First-principles data

As1 Cu1 Li2 in F4̄3m by HSE06 under pressure (with r2SCAN's cells and pressures) => HSE06 minimum direct gap deformation potential dE_g^dir/d ln V -6.01 eV
Cd1 K2 Na2 P2 in R3̄m by HSE06 under pressure (with r2SCAN's cells and pressures) => HSE06 minimum direct gap deformation potential dE_g^dir/d ln V -2.66 eV
B3 C3 La1 in Pm3̄n by HSE06 under pressure (with r2SCAN's cells and pressures) => HSE06 minimum direct gap deformation potential dE_g^dir/d ln V -2.56 eV
rhodium(III) sulfide in R3̄c by HSE06 under pressure (with r2SCAN's cells and pressures) => HSE06 minimum direct gap deformation potential dE_g^dir/d ln V 0.26 eV
Ba2 Mg3 P4 Zn1 in P3̄m1 by HSE06 => HSE06 minimum direct gap deformation potential dE_g^dir/d ln V 0.57 eV
Cd1 Cs2 K4 P2 Te1 in R3̄m by HSE06 under pressure (with r2SCAN's cells and pressures) => HSE06 minimum direct gap deformation potential dE_g^dir/d ln V -2.72 eV
thallium orthosilicate in P4₂/n by HSE06 under pressure (with r2SCAN's cells and pressures) => HSE06 minimum direct gap deformation potential dE_g^dir/d ln V 1.06 eV
O7 Si2 Tl6 in P3̄ by HSE06 under pressure (with r2SCAN's cells and pressures) => HSE06 minimum direct gap deformation potential dE_g^dir/d ln V 6.67 eV
As1 Cu1 Sr1 in P6₃/mmc by HSE06 under pressure (with r2SCAN+U's cells and pressures) => HSE06 minimum direct gap deformation potential dE_g^dir/d ln V -4.43 eV